Calculated properties

compound; symmetry; functional; result
VSbO4; No. 109; r2SCAN+U; ΔEf -2.09 eV atom⁻¹
CdXe2Br2; No. 166; r2SCAN+D4; magnetic moment 0.00 μ_B/atom
RaPbSe2; Fm-3m; optB86b-vdW; magnetic moment 0.00 μ_B/atom
Cs3Au3Bi2; R-3m; r2SCAN+rVV10; "mass per unit volume 7.95 g/cc; energy relative to competing phases -19 meV atom⁻¹; E_coh 2.81 eV atom⁻¹"